r2SCAN+rVV10 run on simple cubic Sn finished: ΔHf = 0.1 eV/atom; vs observed: Sn (grey tin, Fd-3m): formation enthalpy = -2.09 kJ/mol (298 K, relative to white tin)
r2SCAN meta-GGA run on Nb6WBi (space group Pm-3) finished: ΔHf = 0.0 eV/atom